DFT results

Al(Me-amd)Cl adsorbed on Al/Cu-terminated θ-CuAl2(101), Me-amd: N,N'-dimethylacetamidinate
functional: rev-vdW-DF2
closest Al(ads)–Cu(surf) contact: 2.33 Å
shortest Al(adsorbate)–Al(surface) bond length: 2.90 Å
closest N(ads)–Al(surf) contact: 2.07 Å
max. Al-N bond length (adsorbate): 2.05 Å
max. C-N bond length (adsorbate): 1.48 Å
length of the Al–C bond in the adsorbed state: 2.45 Å